{"compound": "TiMn2Se6", "space_group": "P-3m1, #164", "system": "at 2 GPa", "method": "r2SCAN+rVV10", "ΔV/V [%]": -5.191}
{"compound": "KNaAl2Ge2", "space_group": "P4mm, #99", "system": "at 8 GPa", "method": "PBEsol", "ΔV/V [%]": -15.84}